Calculated properties

Formula; Symmetry; Case; Theory; Theoretical band gap [eV]
triclinic CuMnO2; P-1; uniaxial strain ε = -1% along [100]; HSE06; 2.1